Relaxed structures from a DFT study of interstitial Ga at the 90° Shockley partial in Si (Fd-3m)

They can include metastable forms and reference structures, such as a clean host or a free molecule. Learned potentials proposed many of the starting structures, and made any amorphous part.

The defect in the dipole's cell (GaSi576, charge +1), relaxed in r2SCAN:
577
Lattice="18.8433 -18.9121 -0.0004 21.0148 18.9121 -0.0003 0 0 15.3992" pbc="T T T"
Si 16.454 -13.001 0.04
Si 23.084 -12.989 0.045
Si 18.669 -12.208 0.037
Si 25.255 -12.152 0.042
Si 11.924 -9.862 0.029
Si 18.634 -9.849 0
Si 25.225 -9.817 -0.002
Si 7.474 -6.655 0.048
Si 9.705 -5.792 0.044
Si 30.648 3.433 0.003
Si 30.686 5.832 0.015
Si 32.934 6.646 0.035
Si 26.248 9.058 0.003
Si 21.786 9.843 -0.002
Si 28.487 9.86 0.029
Si 15.18 12.175 0.031
Si 21.764 12.202 0.031
Si 17.378 12.945 0.012
Si 23.977 12.995 0.042
Si 17.322 15.279 0.031
Si 21.013 -16.153 0.091
Si 16.561 -15.359 0.08
Si 9.697 -3.376 0.066
Si 31.83 -2.897 0.054
Si 5.079 -2.749 0.101
Si 38.135 -0.402 0.088
Si 35.941 0.398 0.083
Si 35.369 2.721 0.084
Si 8.644 2.899 0.129
Si 4.344 3.57 0.098
Si 23.887 15.354 0.079
Si 19.478 16.141 0.062
Si 2.5 0.402 0.174
Si 4.753 -0.392 0.252
Si 9.092 0.621 0.528
Ga 32.927 -0.526 1.112
Si 11.358 0.628 1.427
Si 15.733 -0.4 1.699
Si 28.836 -0.447 1.713
Si 19.881 -3.554 1.842
Si 13.145 -3.48 1.826
Si 26.447 -3.547 1.85
Si 15.443 -2.747 1.826
Si 22.114 -2.744 1.842
Si 22.355 -0.391 1.79
Si 17.991 0.391 1.768
Si 24.596 0.413 1.763
Si 18.271 2.74 1.826
Si 11.771 2.911 1.788
Si 20.506 3.544 1.843
Si 13.984 3.596 1.809
Si 14.047 5.935 1.85
Si 15.266 -9.882 1.925
Si 21.946 -9.841 1.924
Si 28.521 -9.79 1.876
Si 17.503 -9.084 1.918
Si 24.144 -9.028 1.918
Si 30.742 -6.78 1.881
Si 17.541 -6.714 1.88
Si 24.165 -6.68 1.886
Si 13.081 -5.862 1.879
Si 19.775 -5.916 1.877
Si 26.373 -5.896 1.871
Si 28.671 -2.818 1.868
Si 24.932 2.754 1.851
Si 27.228 3.499 1.862
Si 20.622 5.902 1.876
Si 27.314 5.875 1.898
Si 16.253 6.702 1.871
Si 22.853 6.697 1.888
Si 9.685 6.805 1.867
Si 16.28 9.047 1.908
Si 22.896 9.059 1.92
Si 11.907 9.813 1.877
Si 18.482 9.836 1.918
Si 25.126 9.847 1.932
Si 17.703 -16.153 2.007
Si 19.898 -15.352 2.009
Si 19.787 -12.996 1.967
Si 15.273 -12.27 1.954
Si 21.984 -12.197 1.964
Si 10.808 -9.034 1.953
Si 10.825 -6.628 1.957
Si 6.321 -5.887 1.978
Si 32.916 -5.948 1.952
Si 32.911 -3.592 2.033
Si 6.253 -3.515 2.014
Si 35.135 -2.911 1.998
Si 8.472 -2.651 2.026
Si 35.06 -0.578 2.004
Si 31.706 2.679 1.989
Si 5.441 2.769 2.033
Si 34.073 3.374 1.983
Si 7.567 3.664 2.042
Si 34.046 5.796 1.96
Si 7.507 5.996 1.972
Si 29.574 6.635 1.954
Si 29.599 9.037 1.955
Si 18.459 12.186 1.955
Si 25.11 12.216 1.964
Si 20.653 12.989 1.963
Si 20.56 15.344 2
Si 22.752 16.146 2.013
Si 1.441 -0.406 2.099
Si 39.053 0.402 2.081
Si 5.817 0.422 2.201
Si 30.997 0.408 2.247
Si 8.094 -0.313 2.387
Si 12.371 -0.307 3.422
Si 14.662 0.403 3.599
Si 27.773 0.362 3.647
Si 12.025 -2.65 3.742
Si 19.054 -0.406 3.706
Si 25.562 -0.402 3.715
Si 21.299 0.406 3.725
Si 14.988 2.747 3.727
Si 10.77 3.76 3.738
Si 18.624 -9.858 3.846
Si 25.221 -9.824 3.846
Si 14.158 -9.066 3.845
Si 20.839 -9.061 3.842
Si 27.417 -9.048 3.803
Si 14.191 -6.682 3.807
Si 20.866 -6.704 3.807
Si 27.416 -6.728 3.793
Si 29.636 -6.053 3.791
Si 16.443 -5.914 3.8
Si 23.078 -5.9 3.805
Si 29.648 -3.748 3.784
Si 16.541 -3.549 3.758
Si 23.17 -3.547 3.773
Si 18.8 -2.759 3.764
Si 25.384 -2.755 3.768
Si 28.297 2.685 3.815
Si 21.584 2.755 3.769
Si 17.209 3.536 3.754
Si 23.84 3.553 3.781
Si 17.316 5.893 3.792
Si 23.954 5.913 3.813
Si 10.775 6.066 3.78
Si 12.994 6.74 3.78
Si 19.533 6.689 3.805
Si 26.206 6.685 3.828
Si 19.573 9.045 3.84
Si 12.999 9.06 3.803
Si 15.192 9.843 3.832
Si 21.011 -16.156 3.941
Si 16.529 -15.373 3.91
Si 16.436 -13.013 3.883
Si 23.081 -12.993 3.894
Si 18.655 -12.219 3.881
Si 25.253 -12.157 3.89
Si 11.921 -9.87 3.872
Si 7.475 -6.656 3.898
Si 9.706 -5.793 3.894
Si 9.699 -3.376 3.915
Si 35.318 2.728 3.917
Si 4.343 3.567 3.947
Si 30.677 5.823 3.908
Si 32.928 6.634 3.886
Si 26.247 9.062 3.856
Si 21.786 9.843 3.85
Si 28.487 9.858 3.882
Si 15.166 12.182 3.875
Si 21.763 12.202 3.885
Si 17.362 12.952 3.898
Si 23.977 12.993 3.894
Si 23.886 15.352 3.932
Si 19.452 16.147 3.935
Si 5.079 -2.75 3.951
Si 31.765 -2.849 3.965
Si 37.94 -0.41 3.994
Si 2.505 0.402 4.027
Si 35.655 0.381 4.047
Si 8.645 2.898 3.979
Si 30.632 3.42 3.951
Si 17.301 15.288 3.971
Si 4.757 -0.394 4.102
Si 31.135 -0.615 4.406
Si 9.095 0.62 4.377
Si 11.36 0.629 5.276
Si 28.932 -0.65 5.382
Si 15.732 -0.401 5.552
Si 17.989 0.391 5.626
Si 11.771 2.912 5.638
Si 28.515 -9.794 5.726
Si 30.731 -6.785 5.726
Si 17.549 -6.702 5.731
Si 24.144 -6.709 5.733
Si 13.082 -5.863 5.728
Si 19.78 -5.91 5.729
Si 26.348 -5.946 5.717
Si 19.882 -3.551 5.696
Si 26.393 -3.615 5.693
Si 13.146 -3.481 5.675
Si 28.6 -2.937 5.684
Si 15.444 -2.748 5.677
Si 22.114 -2.744 5.698
Si 22.34 -0.391 5.665
Si 24.57 0.419 5.657
Si 18.27 2.74 5.678
Si 24.922 2.76 5.714
Si 20.505 3.544 5.699
Si 27.212 3.514 5.739
Si 13.984 3.596 5.66
Si 14.046 5.936 5.701
Si 20.621 5.902 5.729
Si 16.25 6.706 5.718
Si 22.852 6.698 5.743
Si 9.682 6.802 5.716
Si 11.899 9.811 5.725
Si 17.681 -16.154 5.846
Si 13.081 -13.026 5.816
Si 19.776 -13.003 5.812
Si 15.309 -12.221 5.805
Si 21.975 -12.207 5.811
Si 21.935 -9.854 5.772
Si 15.286 -9.85 5.774
Si 17.517 -9.065 5.767
Si 10.81 -9.038 5.802
Si 24.13 -9.049 5.767
Si 10.827 -6.631 5.805
Si 32.907 -5.973 5.805
Si 6.322 -5.888 5.829
Si 34.164 3.514 5.844
Si 27.309 5.885 5.759
Si 7.505 5.995 5.821
Si 29.569 6.645 5.826
Si 29.599 9.043 5.813
Si 16.276 9.052 5.754
Si 22.896 9.059 5.773
Si 18.482 9.831 5.773
Si 25.126 9.847 5.786
Si 18.457 12.178 5.816
Si 25.112 12.216 5.815
Si 20.648 12.993 5.812
Si 19.882 -15.357 5.851
Si 32.854 -3.639 5.869
Si 6.255 -3.516 5.863
Si 34.993 -2.78 5.86
Si 8.474 -2.652 5.875
Si 1.42 -0.407 5.93
Si 39.021 0.401 5.909
Si 31.931 2.679 5.863
Si 5.441 2.768 5.881
Si 7.567 3.663 5.891
Si 20.559 15.349 5.855
Si 22.751 16.147 5.863
Si 34.575 -0.441 5.983
Si 5.823 0.422 6.047
Si 8.098 -0.313 6.236
Si 32.29 0.342 6.179
Si 12.37 -0.308 7.271
Si 28.003 0.316 7.371
Si 25.715 -0.4 7.511
Si 14.659 0.403 7.451
Si 27.418 -6.731 7.645
Si 29.638 -6.053 7.644
Si 29.642 -3.75 7.623
Si 16.543 -3.546 7.611
Si 23.186 -3.537 7.625
Si 18.802 -2.757 7.619
Si 12.026 -2.651 7.591
Si 25.406 -2.746 7.611
Si 19.052 -0.405 7.567
Si 21.297 0.405 7.594
Si 14.986 2.747 7.578
Si 28.374 2.661 7.623
Si 21.583 2.754 7.626
Si 17.206 3.538 7.604
Si 23.839 3.553 7.643
Si 10.77 3.762 7.588
Si 17.314 5.894 7.639
Si 10.775 6.067 7.63
Si 12.993 6.745 7.63
Si 16.451 -12.996 7.735
Si 23.079 -12.994 7.742
Si 18.667 -12.208 7.733
Si 25.251 -12.159 7.74
Si 11.926 -9.856 7.727
Si 18.632 -9.848 7.697
Si 25.22 -9.826 7.696
Si 14.164 -9.056 7.696
Si 20.847 -9.054 7.693
Si 27.417 -9.05 7.655
Si 7.477 -6.654 7.75
Si 14.193 -6.675 7.659
Si 20.875 -6.696 7.659
Si 16.446 -5.909 7.651
Si 23.089 -5.893 7.655
Si 9.708 -5.795 7.743
Si 30.706 5.8 7.747
Si 23.954 5.913 7.668
Si 19.531 6.688 7.657
Si 26.206 6.686 7.687
Si 32.942 6.657 7.74
Si 19.573 9.042 7.691
Si 12.996 9.066 7.653
Si 26.249 9.063 7.711
Si 15.193 9.839 7.683
Si 21.784 9.845 7.699
Si 28.488 9.862 7.737
Si 15.167 12.174 7.724
Si 21.763 12.204 7.731
Si 17.347 12.989 7.73
Si 23.976 12.996 7.742
Si 21.006 -16.155 7.783
Si 16.552 -15.355 7.768
Si 9.701 -3.378 7.764
Si 31.772 -2.877 7.809
Si 5.081 -2.748 7.798
Si 37.953 -0.403 7.833
Si 35.354 2.752 7.775
Si 8.645 2.899 7.829
Si 30.711 3.384 7.767
Si 4.339 3.567 7.792
Si 17.258 15.342 7.775
Si 23.889 15.355 7.779
Si 19.433 16.153 7.776
Si 4.754 -0.393 7.94
Si 2.499 0.402 7.856
Si 35.69 0.395 7.862
Si 31.329 -0.599 8.215
Si 9.1 0.622 8.225
Si 11.361 0.63 9.125
Si 29.08 -0.608 9.201
Si 15.727 -0.4 9.405
Si 26.432 -3.581 9.539
Si 13.145 -3.479 9.527
Si 19.894 -3.545 9.547
Si 28.648 -2.89 9.526
Si 15.442 -2.747 9.528
Si 22.13 -2.74 9.548
Si 22.408 -0.391 9.498
Si 17.982 0.393 9.479
Si 24.676 0.4 9.469
Si 18.265 2.742 9.529
Si 11.771 2.913 9.488
Si 20.499 3.544 9.548
Si 13.983 3.599 9.511
Si 15.293 -9.842 9.625
Si 21.945 -9.844 9.623
Si 28.516 -9.792 9.578
Si 17.524 -9.058 9.618
Si 24.141 -9.036 9.617
Si 30.735 -6.778 9.58
Si 17.555 -6.696 9.581
Si 24.162 -6.692 9.584
Si 13.083 -5.86 9.58
Si 19.788 -5.904 9.58
Si 26.368 -5.92 9.566
Si 24.961 2.748 9.551
Si 27.264 3.479 9.562
Si 14.045 5.939 9.552
Si 20.619 5.9 9.577
Si 27.33 5.861 9.599
Si 16.251 6.702 9.568
Si 22.848 6.701 9.591
Si 9.682 6.803 9.568
Si 16.279 9.045 9.601
Si 22.895 9.062 9.62
Si 11.899 9.816 9.579
Si 18.478 9.842 9.614
Si 25.124 9.852 9.634
Si 18.452 12.195 9.645
Si 17.703 -16.145 9.697
Si 19.898 -15.349 9.703
Si 13.093 -13.017 9.667
Si 19.787 -12.994 9.663
Si 15.32 -12.211 9.657
Si 21.984 -12.198 9.662
Si 10.812 -9.031 9.655
Si 10.827 -6.626 9.658
Si 32.918 -5.979 9.657
Si 6.322 -5.883 9.676
Si 32.868 -3.647 9.711
Si 6.258 -3.513 9.71
Si 35.006 -2.77 9.707
Si 8.476 -2.651 9.723
Si 39.055 0.41 9.736
Si 31.966 2.662 9.714
Si 5.439 2.769 9.729
Si 34.186 3.525 9.694
Si 7.565 3.664 9.74
Si 7.504 5.996 9.671
Si 29.588 6.63 9.662
Si 29.606 9.035 9.659
Si 25.112 12.219 9.661
Si 20.648 12.994 9.657
Si 20.555 15.349 9.69
Si 22.75 16.148 9.705
Si 1.441 -0.403 9.77
Si 34.67 -0.418 9.826
Si 5.827 0.424 9.886
Si 32.404 0.33 10.043
Si 8.1 -0.312 10.08
Si 12.364 -0.307 11.123
Si 28.107 0.298 11.244
Si 14.653 0.403 11.301
Si 12.023 -2.65 11.443
Si 19.07 -0.404 11.404
Si 25.784 -0.396 11.366
Si 21.325 0.403 11.419
Si 14.985 2.748 11.428
Si 10.768 3.76 11.438
Si 18.639 -9.841 11.548
Si 25.226 -9.817 11.547
Si 14.168 -9.053 11.547
Si 20.854 -9.048 11.543
Si 27.423 -9.037 11.506
Si 14.195 -6.672 11.509
Si 20.884 -6.69 11.509
Si 27.428 -6.714 11.496
Si 29.647 -6.026 11.497
Si 16.449 -5.907 11.501
Si 23.099 -5.885 11.505
Si 29.658 -3.715 11.482
Si 16.546 -3.544 11.46
Si 23.207 -3.529 11.475
Si 18.806 -2.755 11.465
Si 25.433 -2.736 11.462
Si 28.4 2.654 11.477
Si 21.591 2.754 11.465
Si 17.204 3.539 11.456
Si 23.848 3.548 11.47
Si 17.313 5.896 11.492
Si 23.957 5.91 11.507
Si 10.774 6.066 11.481
Si 12.991 6.746 11.482
Si 19.53 6.689 11.502
Si 26.209 6.682 11.517
Si 19.574 9.042 11.53
Si 12.996 9.069 11.506
Si 15.198 9.828 11.532
Si 21.785 9.844 11.546
Si 21.014 -16.15 11.636
Si 16.572 -15.345 11.619
Si 16.463 -12.987 11.586
Si 23.084 -12.988 11.594
Si 18.677 -12.2 11.584
Si 25.256 -12.151 11.591
Si 11.929 -9.853 11.578
Si 7.474 -6.651 11.595
Si 9.706 -5.792 11.594
Si 9.698 -3.376 11.616
Si 5.084 -2.748 11.644
Si 35.379 2.761 11.622
Si 30.734 3.382 11.607
Si 4.345 3.572 11.645
Si 30.718 5.8 11.593
Si 32.952 6.66 11.59
Si 26.249 9.061 11.551
Si 28.487 9.866 11.576
Si 15.179 12.159 11.567
Si 21.766 12.202 11.575
Si 17.357 12.98 11.575
Si 23.978 12.995 11.589
Si 17.279 15.331 11.609
Si 23.892 15.353 11.621
Si 19.451 16.15 11.62
Si 31.802 -2.87 11.651
Si 38.028 -0.399 11.669
Si 2.528 0.409 11.693
Si 35.798 0.416 11.679
Si 8.642 2.899 11.678
Si 4.771 -0.391 11.784
Si 31.422 -0.578 12.063
Si 9.089 0.621 12.077
Si 11.353 0.629 12.977
Si 29.135 -0.585 13.167
Si 15.731 -0.4 13.248
Si 22.408 -0.389 13.336
Si 17.989 0.392 13.317
Si 24.672 0.406 13.296
Si 11.768 2.911 13.338
Si 28.518 -9.788 13.428
Si 30.734 -6.764 13.435
Si 17.557 -6.694 13.431
Si 24.167 -6.685 13.435
Si 13.082 -5.861 13.43
Si 19.79 -5.902 13.428
Si 26.374 -5.908 13.42
Si 26.445 -3.567 13.4
Si 13.145 -3.479 13.376
Si 19.897 -3.544 13.393
Si 28.669 -2.876 13.405
Si 15.442 -2.747 13.376
Si 22.134 -2.737 13.393
Si 18.271 2.741 13.375
Si 24.947 2.753 13.388
Si 20.506 3.545 13.391
Si 27.238 3.498 13.382
Si 13.981 3.597 13.36
Si 14.046 5.935 13.4
Si 20.621 5.903 13.424
Si 27.319 5.875 13.435
Si 16.25 6.704 13.422
Si 22.853 6.698 13.436
Si 9.683 6.806 13.418
Si 11.899 9.826 13.431
Si 13.103 -13.011 13.519
Si 19.79 -12.991 13.516
Si 15.327 -12.208 13.508
Si 21.987 -12.194 13.514
Si 15.296 -9.839 13.476
Si 21.948 -9.84 13.474
Si 17.526 -9.057 13.468
Si 10.811 -9.033 13.504
Si 24.144 -9.03 13.468
Si 10.826 -6.627 13.508
Si 32.932 -6 13.5
Si 6.321 -5.886 13.527
Si 32.902 -3.675 13.531
Si 35.038 -2.797 13.546
Si 34.212 3.532 13.547
Si 7.506 5.997 13.522
Si 29.573 6.651 13.487
Si 16.279 9.048 13.457
Si 29.599 9.048 13.498
Si 22.896 9.06 13.468
Si 18.485 9.828 13.458
Si 25.126 9.847 13.481
Si 18.467 12.173 13.482
Si 25.11 12.217 13.512
Si 20.658 12.987 13.504
Si 20.574 15.341 13.532
Si 17.708 -16.144 13.551
Si 19.902 -15.345 13.557
Si 6.252 -3.514 13.562
Si 8.471 -2.65 13.575
Si 1.49 -0.401 13.609
Si 34.823 -0.433 13.622
Si 39.131 0.422 13.561
Si 31.987 2.697 13.567
Si 5.44 2.77 13.582
Si 7.566 3.665 13.591
Si 22.764 16.147 13.55
Si 5.814 0.423 13.747
Si 32.612 0.397 13.83
Si 8.091 -0.312 13.937
Si 12.368 -0.307 14.971
Si 14.659 0.403 15.148
Si 27.973 0.355 15.088
Si 30.947 -0.667 15.176
Si 19.062 -0.405 15.247
Si 25.695 -0.383 15.237
Si 27.422 -6.714 15.349
Si 16.445 -5.911 15.35
Si 16.543 -3.547 15.307
Si 23.196 -3.531 15.325
Si 18.802 -2.757 15.311
Si 12.023 -2.65 15.292
Si 25.418 -2.73 15.315
Si 21.312 0.404 15.256
Si 14.987 2.747 15.276
Si 28.33 2.694 15.311
Si 21.589 2.754 15.313
Si 17.208 3.537 15.303
Si 23.847 3.548 15.32
Si 10.769 3.761 15.288
Si 17.316 5.894 15.341
Si 10.776 6.067 15.33
Si 12.994 6.743 15.329
Si 14.161 -9.061 15.397
Si 20.849 -9.051 15.394
Si 27.422 -9.037 15.357
Si 14.192 -6.678 15.359
Si 20.879 -6.693 15.358
Si 29.641 -6.03 15.361
Si 23.094 -5.886 15.355
Si 29.659 -3.715 15.364
Si 23.957 5.91 15.357
Si 19.532 6.69 15.353
Si 26.209 6.679 15.369
Si 19.573 9.046 15.386
Si 13 9.065 15.35
Si 15.197 9.838 15.39
